Simulation summary

crystal & symmetry & theory & result \\
\hline
Ba3SbBO3 & P63/mmc, No. 194 & Boltzmann equation in r²SCAN+rVV10 & share of the lattice thermal conductivity that is tunnelling between modes in r2SCAN with dispersion forces at 300 K 6.09 %; ratio of the best direction's lattice thermal conductivity to the worst's at 300 K by the Boltzmann equation in r2SCAN 1.15; lattice thermal conductivity in its worst direction at 300 K by the Boltzmann equation in r2SCAN 1.89 W/(m K); mean width of the phonons, as a share of their frequency, in r2SCAN with dispersion forces at 300 K 3.0 %; mean lattice thermal conductivity at 300 K by the Boltzmann equation in r2SCAN 2.07 W/(m K) \\
Ca3(BO3)P & P63/mmc, No. 194 & Boltzmann equation in r²SCAN+rVV10 & share of the lattice thermal conductivity that is tunnelling between modes in r2SCAN with dispersion forces at 300 K 8.17 %; ratio of the best direction's lattice thermal conductivity to the worst's at 300 K by the Boltzmann equation in r2SCAN 1.14; lattice thermal conductivity in its worst direction at 300 K by the Boltzmann equation in r2SCAN 3.63 W/(m K); mean width of the phonons, as a share of their frequency, in r2SCAN with dispersion forces at 300 K 2.3 %; mean lattice thermal conductivity at 300 K by the Boltzmann equation in r2SCAN 3.80 W/(m K) \\
CuInTeS & I212121, No. 24 & Boltzmann equation in r²SCAN+rVV10 & share of the lattice thermal conductivity that is tunnelling between modes in r2SCAN with dispersion forces at 300 K 1.45 %; ratio of the best direction's lattice thermal conductivity to the worst's at 300 K by the Boltzmann equation in r2SCAN 1.33; lattice thermal conductivity in its worst direction at 300 K by the Boltzmann equation in r2SCAN 4.57 W/(m K); mean width of the phonons, as a share of their frequency, in r2SCAN with dispersion forces at 300 K 1.9 %; mean lattice thermal conductivity at 300 K by the Boltzmann equation in r2SCAN 5.48 W/(m K) \\
Ba2SrThTe7 & Imm2, No. 44 & Boltzmann equation in r²SCAN+rVV10 & share of the lattice thermal conductivity that is tunnelling between modes in r2SCAN with dispersion forces at 300 K 23.88 %; ratio of the best direction's lattice thermal conductivity to the worst's at 300 K by the Boltzmann equation in r2SCAN 1.36; lattice thermal conductivity in its worst direction at 300 K by the Boltzmann equation in r2SCAN 0.47 W/(m K); mean width of the phonons, as a share of their frequency, in r2SCAN with dispersion forces at 300 K 5.1 %; mean lattice thermal conductivity at 300 K by the Boltzmann equation in r2SCAN 0.54 W/(m K) \\
Mn3FeS6 & R-3, No. 148 & Boltzmann equation in r²SCAN+rVV10 & share of the lattice thermal conductivity that is tunnelling between modes in r2SCAN with dispersion forces at 300 K 15.26 %; mean width of the phonons, as a share of their frequency, in r2SCAN with dispersion forces at 300 K 4.4 % \\
Ba2Ag2Te3 & C2/m, No. 12 & Boltzmann equation in r²SCAN+rVV10 & share of the lattice thermal conductivity that is tunnelling between modes in r2SCAN with dispersion forces at 300 K 30.34 %; ratio of the best direction's lattice thermal conductivity to the worst's at 300 K by the Boltzmann equation in r2SCAN 1.26; lattice thermal conductivity in its worst direction at 300 K by the Boltzmann equation in r2SCAN 0.45 W/(m K); mean width of the phonons, as a share of their frequency, in r2SCAN with dispersion forces at 300 K 7.8 %; mean lattice thermal conductivity at 300 K by the Boltzmann equation in r2SCAN 0.51 W/(m K) \\
HgCdTeSe & R3m, No. 160 & Boltzmann equation in r²SCAN+rVV10 & share of the lattice thermal conductivity that is tunnelling between modes in r2SCAN with dispersion forces at 300 K 8.32 %; mean width of the phonons, as a share of their frequency, in r2SCAN with dispersion forces at 300 K 7.7 % \\
Ba2GaPbN & P21/m, No. 11 & Boltzmann equation in r²SCAN+rVV10 & share of the lattice thermal conductivity that is tunnelling between modes in r2SCAN with dispersion forces at 300 K 6.20 %; mean width of the phonons, as a share of their frequency, in r2SCAN with dispersion forces at 300 K 3.1 % \\
Rb2Te3 & Pnma, No. 62 & Boltzmann equation in r²SCAN+rVV10 & share of the lattice thermal conductivity that is tunnelling between modes in r2SCAN with dispersion forces at 300 K 26.91 %; ratio of the best direction's lattice thermal conductivity to the worst's at 300 K by the Boltzmann equation in r2SCAN 1.32; lattice thermal conductivity in its worst direction at 300 K by the Boltzmann equation in r2SCAN 0.39 W/(m K); mean width of the phonons, as a share of their frequency, in r2SCAN with dispersion forces at 300 K 4.3 %; mean lattice thermal conductivity at 300 K by the Boltzmann equation in r2SCAN 0.47 W/(m K) \\
HgCd3Te4 & P-43m, No. 215 & Boltzmann equation in r²SCAN+rVV10 & share of the lattice thermal conductivity that is tunnelling between modes in r2SCAN with dispersion forces at 300 K 7.43 %; ratio of the best direction's lattice thermal conductivity to the worst's at 300 K by the Boltzmann equation in r2SCAN 1.00; lattice thermal conductivity in its worst direction at 300 K by the Boltzmann equation in r2SCAN 1.31 W/(m K); mean width of the phonons, as a share of their frequency, in r2SCAN with dispersion forces at 300 K 4.0 %; mean lattice thermal conductivity at 300 K by the Boltzmann equation in r2SCAN 1.31 W/(m K) \\